GGA-PBEsol predicts that a (110) surface slab of Ti<sub>3</sub>W<sub>2</sub>Zn (~9 Å thick, outermost Ti replaced by Zr) has an electron work function of 4.3 eV.
r²SCAN predicts that a (11-20) surface slab of Co<sub>3</sub>Cu (thickness ≈ 7 Å, indexed as {110} in the underlying cubic cell) has an electron work function of 4.5 eV.
r²SCAN gives rhombohedral BaMg<sub>2</sub>Au(11-20) surface (R3m) (film 9.6 angstroms in thickness) a mean density of states in a window of roughly ±0.2 eV centred on E<sub>F</sub> of 0.762 states/eV per atom.
LDA predicts that indium replacing aluminum (InAl) in a sheet of MgAl<sub>2</sub>Se<sub>4</sub> (site fraction 1/8) (remark: doubtful: it includes the strain energy of another functional's geometry) has a substitution energy of 0.9 eV.
LDA gives sulfur replacing arsenic (SAs) (site 1 of 2) in monoclinic ordered In<sub>0.125</sub>Al<sub>0.875</sub>P<sub>0.75</sub>As<sub>0.25</sub> (Cm) (site fraction 1/4) (remark: doubtful) a cell spin magnetic moment of 0.000 μB and a maximum spin magnetic moment on a single atom of 0.000 μB.
r²SCAN predicts that trigonal Ag<sub>3</sub>O (P-31m) has a heat of formation of -0.1 eV per atom.
GGA-PBEsol gives the (010) surface of NbW (Cmmm) (11.3 Å film) a specific surface energy of 2.9 J m-2.
HSE predicts that rhombohedral Sr<sub>2</sub>AgO<sub>2</sub>Br(11-20) surface (R-3m) (film 8.0 angstroms in thickness) has a calculated energy band gap of 3.4 eV.